## low-density a-InGaZnO4 model with ρ = 4.75 g·cm⁻³, O atom (bonded to 2 Ga and 1 Zn at 1.86 to 1.91 Å), quenched structure 3, no defects
r²SCAN with semicore states results
remark: such values missed their lab check; a learned potential made the glass
quadrupole coupling C_Q of ¹⁷O: 4.62 MHz